DFT results

formula & case & theory & Ta-O Wiberg bond order (bond to the leaving group) & intrinsic atomic orbital charge on the central Ta [e] & intrinsic atomic orbital charge on the leaving O [e] \\
\hline
second activated complex formed as HF splits the tantalum–oxygen bond of TaO(OH)2-OTaO(OH)2 (a cluster mimicking Ta2O5) in aqueous solution & no further explicit waters, etchant at 1 mol/L, a path on which the metal first binds the new group; at this point: Ta-O breaks & ωB97M-V/SMD//B3LYP-D4 & 0.04 & 2.06 & -0.79 \\